aluminum nitride AlN in P6₃mc, N recoil, wurtzite, PKA bonded to 4 Al, 192-atom supercell at 0 K, recoil direction [-0.79 -0.21 1 -0.34], 40° from the direction to a bonded neighbor, impact parameter 1.2 Å with the Al atom 1.5 Å ahead, single trajectory at a PKA energy of 29.7 eV by r²SCAN molecular dynamics => PKA displacement at t = 294.86 fs 2.83 angstrom
zircon-type HfSiO₄, Si-site P, charge -2, spin 1/2, about C1 symmetry, nucleus: Hf with 8 O at 2.03 to 2.29 Å, 3.47 Å from the atom with the most spin by r²SCAN on HSE06 geometries (remark: this charge is never the stable one; the isotropic part lacks core polarization) => A_iso(¹⁷⁷Hf) -5.66 MHz, ¹⁷⁷Hf anisotropic hyperfine parameter b (A∥ = a + 2b) -0.21 MHz
ferroelectric LiNbO₃ in R3c, interstitial N by r²SCAN (remark: this charge state isn't settled) => shortest N–O bond length, q = +5 1.27 angstrom, shortest N–O bond length, q = +2 1.34 angstrom, shortest N–O bond length, q = 0 1.32 angstrom, shortest N–O bond length, q = -1 1.43 angstrom, shortest N–Li bond length, q = -3 2.06 angstrom
reaction BBr₃(g) + e⁻ → BBr₂⁺(g) + Br(g) + 2e⁻ by r²SCAN-D4//ωB97X-D3(BJ) (remark: not checked against measurements) => thermodynamic energy threshold E_thr at 0 K 11.37 eV